Calculations on intergranular diffusion of Mo along the Σ9 (221)[1-10] symmetric tilt boundary in fcc Rh with r2SCAN (remark: this method missed its lab check) yield a segregation energy relative to the most stable site in bulk Rh (negative = favourable) of -0.17 eV.